Crystal & Symmetry & System & Functional & Remark & Mean initial-state Te 3d binding energy shift of 4 atoms at 2.6 Å from the defect centre, relative to the pristine crystal [eV] & Mean initial-state Cd 3d binding energy shift of 11 atoms at 4.6 Å from the defect centre, relative to the pristine crystal [eV] \\
\hline
zincblende CdTe & F-43m & Re substitutional on Cd, net charge +1 e & r2SCAN meta-GGA & such values missed their lab check, which had only other elements & 0.68 & 0.28 \\